Simulation summary

compound & space group & case & theory & result \\
\hline
SrCaIr$_{2}$Si$_{2}$ & P4mm & - & r2SCAN & ρλ along the c-axis 13.88 10⁻¹⁶ Ω m² \\
Ni2Sn3 & P-3m1 & on the lattice of Ni2In3 & r2SCAN & ρλ along the c-axis 9.438 10⁻¹⁶ Ω m² \\
η-Ti3N2 & R-3m & - & r2SCAN & ρλ along the c-axis 16.14 10⁻¹⁶ Ω m² \\
CaAu$_{5}$ & P6/mmm & - & r2SCAN & ρλ along the c-axis 8.122 10⁻¹⁶ Ω m² \\
PdIn & P6/mmm & - & r2SCAN & ρλ along the c-axis 6.923 10⁻¹⁶ Ω m²; structural energy difference relative to the P213 form 23.01 meV/atom \\
LuSi$_{2}$ & I4$_{1}$/amd & - & r2SCAN & ρλ along the c-axis 9.456 10⁻¹⁶ Ω m² \\
Ni$_{3}$AuSn$_{2}$ & P6/mmm & - & r2SCAN & ρλ along the c-axis 9.463 10⁻¹⁶ Ω m² \\
Ag$_{2}$Cu & P6$_{3}$/mmc & on the lattice of Pt2Cu & PBEsol & ρλ along the c-axis 8.294 10⁻¹⁶ Ω m² \\